DFT results

| Formula | Case | Method | Remark | Adsorption energy (negative if bound) [eV] |
|---|---|---|---|---|
| Zr(NMe2)4 adsorbed on amorphous HfO2 with 6.7 OH per nm² | 0.84 intact molecules per nm² | rev-vdW-DF2//r2SCAN+rVV10 | not checked against measurements; one small patch, and a learned potential made the glass; at best metastable, as a reacted form is lower in r2SCAN+rVV10; a bond of the surface opens | -1.86 |